Computed values

Crystal	Symmetry	System	Theory	Result	measured
Ta2NbCo3Si3	Imm2	(100) surface, no spin	DFT-r2SCAN	surface formation energy 2.98 J/m²	-
MoO6W	P3, trigonal	-	DFT-r2SCAN	net magnetization 0.00 μ_B/atom	-
AsGePt2Se2	P2_1, monoclinic	-	DFT-r2SCAN	volume per atom 18.9 Å³/atom	-
Ac9BaHN8O	P4/mmm, tetragonal	-	r²SCAN+rVV10	formation energy per atom -1.41 eV atom⁻¹	-
Ag4Ca5F24Mg5	P2_1/c, monoclinic	-	r²SCAN+rVV10	ρ_calc 4.30 g/cm3; ΔE vs. competing phases 22 meV atom⁻¹; atomization energy per atom 4.88 eV atom⁻¹	-
Zr5Te6	P63/mmc	scheme: MBD-FI, parts: layers	HSE06+TS (on r²SCAN+rVV10's structures)	exfoliation energy per unit area (HSE06+TS-vdW) 45.2 meV Å⁻²	-
NaCl-type stannous selenide	-	-	r²SCAN+rVV10	elastic shear modulus 33 GPa; Young's modulus 83 GPa	SnSe (α, Pnma): shear modulus 16 GPa, Young's modulus 39 GPa
Cs3SnTe3	C2/c	-	HSEsol	calculated lowest direct bandgap 1.91 eV; calculated fundamental gap including spin–orbit effects 1.82 eV; ρ_calc 4.67 g/cm3; ΔE vs. competing phases -95 meV atom⁻¹	Cs3SnTe3 (monoclinic): density 4.695 g/cm³ (single crystal, 223 K, calculated from lattice parameters, X-ray)
BBeCN3	P6_3/m, hexagonal	-	a calculation of effective masses (r²SCAN on HSE06's structure, without spin-orbit coupling)	energy separation between the CBM and the opposite-spin conduction band edge 0.00 eV; CB to CB+1 separation ΔE at the CBM k-point 0.55 eV; smallest energy separation to the next band among states near the valence band maximum 0.00 eV; minimum eigenvalue of the hole effective-mass tensor 0.97 m₀; m_h* along the heaviest direction 35.65 m₀; splitting between the spin-up and spin-down valence band maxima 0.00 eV	-
Ta4WC5	I4/m	-	DFT-r2SCAN	volume per atom 11.0 Å³/atom	-
Co3Be2Al	P-3m1	(02-21) surface, no spin	DFT-r2SCAN	surface formation energy 2.91 J/m²	-
AgCuRbTe4V	Ama2, orthorhombic	start: r²SCAN	GW (G0W0 from r²SCAN)	calculated E_gap 1.22 eV	-
vanadium diarsenide(1 0 1) surface	I4/mcm, tetragonal	-	DFT-r2SCAN	surface formation energy 0.95 J/m²	-
wurtzite GaAs	P63mc	-	r²SCAN+rVV10	ρ_calc 5.34 g/cm3; ΔE vs. competing phases 12 meV atom⁻¹; atomization energy per atom 3.48 eV atom⁻¹	GaAs (F-43m): density 5.32 g/cm³ (semi-insulating), cohesive energy 3.26 eV per atom (bulk 3D crystal)
barium cerium oxide	Pnma, orthorhombic	ion: O, by: vacancy, directions: 1	a search for hops corrected in HSE06 (with a learned potential, which alone relaxed some or all structures)	O vacancy migration barrier along the lowest-energy path (HSE06) 0.35 eV	-
NdOsSi3	I4mm	(112) surface	DFT-r2SCAN	surface formation energy 1.53 J/m²	-